Computed values

Task: estimate the r2SCAN+SOC result for the (10-10) surface of VSn in P6/mmm (12.5 Å film) (remark: doubtful: it includes the strain energy of another functional's geometry).
Answer: surface formation energy 1.5 J m⁻²

Q: What does LDA give for the (0001) rhombohedral Bi2S3 surface in R-3c, no. 167 (12.4 Å film)?
A: The surface formation energy is 0.5 J m⁻².

Task: estimate the HSE06 result for the (001) tetragonal WRh2 surface in I4_1/amd, no. 141 (11.5 Å film) (remark: doubtful: it includes the strain energy of another functional's geometry).
Answer: surface formation energy 3.5 J m⁻²

Task: estimate the HSE06 result for the (11-20) surface of Sc4Ag2CuAl in R-3m (7.1 Å film) (remark: doubtful: it includes the strain energy of another functional's geometry).
Answer: surface formation energy 1.3 J m⁻²